According to r²SCAN+rVV10, Bi2InTe4 (No. 166) has a mass per unit volume of 7.41 g/cm³, an energy above the lowest-energy combination of other phases of 36 meV/atom, a cohesive energy E_c of 2.79 eV/atom and a total density of states (TDOS) at E_F of 0.52 per eV per atom.

At the r2SCAN level, Bi2MgMnO6 (R3) shows a mass per unit volume of 8.26 g/cm³, an energy above the lowest-energy combination of other phases of 9 meV/atom and a cohesive energy E_c of 4.52 eV/atom.

According to r²SCAN+rVV10, BaGeO9Si3 (No. 188) has a mass per unit volume of 4.06 g/cm³, an energy above the lowest-energy combination of other phases of -20 meV/atom and a cohesive energy E_c of 6.23 eV/atom.

At the r2SCAN level, Ba3N3Sc (No. 176) shows a mass per unit volume of 4.78 g/cm³, an energy above the lowest-energy combination of other phases of 298 meV/atom and a cohesive energy E_c of 4.28 eV/atom.

According to r2SCAN, epsilon-VO(PO4) (Cc) has a mass per unit volume of 3.29 g/cm³, an energy above the lowest-energy combination of other phases of -71 meV/atom and a cohesive energy E_c of 5.61 eV/atom.

According to r2SCAN, N2O3Zr8 (No. 12) has a mass per unit volume of 6.93 g/cm³, an energy above the lowest-energy combination of other phases of 56 meV/atom, a cohesive energy E_c of 6.83 eV/atom and a total density of states (TDOS) at E_F of 0.30 per eV per atom.

According to r2SCAN, As2Ba3Pd (No. 166) has a mass per unit volume of 5.31 g/cm³, an energy above the lowest-energy combination of other phases of 14 meV/atom and a cohesive energy E_c of 3.83 eV/atom.

According to r2SCAN, Be2MgTe3 (No. 9) has a mass per unit volume of 4.52 g/cm³, an energy above the lowest-energy combination of other phases of 45 meV/atom and a cohesive energy E_c of 3.31 eV/atom.

According to r²SCAN+rVV10, GaTb3Te2 (No. 71) has a mass per unit volume of 7.92 g/cm³, an energy above the lowest-energy combination of other phases of 17 meV/atom and a total density of states (TDOS) at E_F of 0.27 per eV per atom.

According to r²SCAN+rVV10, SmBi (Fm-3m) has a mass per unit volume of 9.16 g/cm³, an energy above the lowest-energy combination of other phases of -248 meV/atom and a total density of states (TDOS) at E_F of 0.12 per eV per atom.

According to r2SCAN, LiN4Zr3 (No. 139) has a mass per unit volume of 6.05 g/cm³, a cohesive energy E_c of 6.48 eV/atom and a total density of states (TDOS) at E_F of 0.142 per eV per atom.

At the r2SCAN level, KLaTe2 (No. 166) shows a mass per unit volume of 4.58 g/cm³, an energy above the lowest-energy combination of other phases of -110 meV/atom and a cohesive energy E_c of 4.10 eV/atom.

At the r²SCAN+rVV10 level, Mg2HgS3 (Cmc21) shows a mass per unit volume of 4.09 g/cm³, an energy above the lowest-energy combination of other phases of 51 meV/atom and a cohesive energy E_c of 3.42 eV/atom.

Experimentally, ZrFe2 (Fd-3m) has a density of 7.7 g/cm³. According to r2SCAN, C14 ZrFe2 (P63/mmc) has a mass per unit volume of 7.49 g/cm³, an energy above the lowest-energy combination of other phases of -78 meV/atom, a cohesive energy E_c of 5.20 eV/atom and a total density of states (TDOS) at E_F of 0.57 per eV per atom.

At the PBEsol level, zirconium digermanide (No. 63) shows a mass per unit volume of 7.37 g/cm³, an energy above the lowest-energy combination of other phases of -98 meV/atom and a total density of states (TDOS) at E_F of 0.27 per eV per atom.

At the r2SCAN level, MgN4Zr3 (No. 139) shows a mass per unit volume of 6.30 g/cm³, an energy above the lowest-energy combination of other phases of 14 meV/atom, a cohesive energy E_c of 6.54 eV/atom and a total density of states (TDOS) at E_F of 0.22 per eV per atom.

At the r²SCAN+rVV10 level, Nb4SiTe4 (No. 55) shows a mass per unit volume of 6.39 g/cm³, an energy above the lowest-energy combination of other phases of -98 meV/atom, a cohesive energy E_c of 5.37 eV/atom and a total density of states (TDOS) at E_F of 0.13 per eV per atom.

At the r2SCAN level, Ge2Ni2Th (No. 139) shows a mass per unit volume of 9.80 g/cm³, an energy above the lowest-energy combination of other phases of 21 meV/atom, a cohesive energy E_c of 5.32 eV/atom and a total density of states (TDOS) at E_F of 0.50 per eV per atom.

According to r²SCAN+rVV10, AsNbO5 (No. 85) has a mass per unit volume of 4.79 g/cm³, an energy above the lowest-energy combination of other phases of -50 meV/atom and a cohesive energy E_c of 5.56 eV/atom.

According to r2SCAN, InGa2N3 (P63mc) (no spin) has a mass per unit volume of 6.44 g/cm³ and a cohesive energy E_c of 4.13 eV/atom.

According to r2SCAN, Er2RuZn3 (No. 166) has a mass per unit volume of 9.94 g/cm³, an energy above the lowest-energy combination of other phases of 2 meV/atom and a total density of states (TDOS) at E_F of 0.48 per eV per atom.

According to r²SCAN+U+rVV10, Cu8MnV7O32 (Cm) has a mass per unit volume of 4.66 g/cm³ and an energy above the lowest-energy combination of other phases of 156 meV/atom.

According to r2SCAN, O6Sc5 (No. 12) has a mass per unit volume of 4.19 g/cm³, an energy above the lowest-energy combination of other phases of 82 meV/atom, a cohesive energy E_c of 6.81 eV/atom and a total density of states (TDOS) at E_F of 0.36 per eV per atom.

At the r²SCAN+rVV10 level, FO4Sb3 (No. 14) shows a mass per unit volume of 5.39 g/cm³, an energy above the lowest-energy combination of other phases of 79 meV/atom and a cohesive energy E_c of 4.14 eV/atom.

At the r²SCAN+rVV10 level, InNbO3 (No. 148) shows a mass per unit volume of 5.05 g/cm³, an energy above the lowest-energy combination of other phases of 87 meV/atom and a cohesive energy E_c of 5.90 eV/atom.

As measured, NaBr (NaCl structure, Fm-3m) has a density of 3.2 g/cm³. As measured, NaBr (NaCl type, Fm-3m) has a cohesive energy of 3 eV per atom. According to r2SCAN, sodium bromide (No. 194) has a mass per unit volume of 2.66 g/cm³, an energy above the lowest-energy combination of other phases of 56 meV/atom and a cohesive energy E_c of 2.95 eV/atom.

According to r2SCAN, calcium pyrovanadate (No. 2) has a mass per unit volume of 3.38 g/cm³, an energy above the lowest-energy combination of other phases of -46 meV/atom and a cohesive energy E_c of 6.05 eV/atom.

At the OFR2 level, Fe5Co3 (Im-3m) shows a mass per unit volume of 8.50 g/cm³ and a total density of states (TDOS) at E_F of 0.30 per eV per atom.

At the r2SCAN level, AuPt (No. 166) shows a mass per unit volume of 19.96 g/cm³, a cohesive energy E_c of 4.53 eV/atom and a total density of states (TDOS) at E_F of 0.47 per eV per atom.

At the r2SCAN level, AsGe16Ni47 (No. 139) shows a mass per unit volume of 9.32 g/cm³, an energy above the lowest-energy combination of other phases of 28 meV/atom, a cohesive energy E_c of 4.65 eV/atom and a total density of states (TDOS) at E_F of 0.35 per eV per atom.

According to r2SCAN, BeC7Si4V20 (No. 35) has a mass per unit volume of 5.93 g/cm³, an energy above the lowest-energy combination of other phases of 7 meV/atom, a cohesive energy E_c of 5.88 eV/atom and a total density of states (TDOS) at E_F of 0.37 per eV per atom.

At the r2SCAN level, triclinic rubidium niobate shows a mass per unit volume of 4.30 g/cm³, an energy above the lowest-energy combination of other phases of -59 meV/atom and a cohesive energy E_c of 5.87 eV/atom.